DFT results

When Ga3BAs4 (R3m) is calculated with HSE06, the calculated bandgap energy is 0.67 eV.